DFT results

* InSbBr₆ (space group No. 5): r²SCAN+rVV10 with independent particles and HSE06's gap, at 589 nm birefringence Δn at 589 nm for a photon energy below the direct gap 0.057, n at 589 nm (for ħω < direct Eg) 2.34
* SmAlO3 (space group Pnma), (120) surface: DFT-r2SCAN E_surf 1.76 J/m^2
* ZrGeTe (space group No. 129): r²SCAN+rVV10 total magnetic moment per atom 0.00 μB/atom
* chalcopyrite MgSiP₂: DFT-HSE06 formation energy -0.50 eV per atom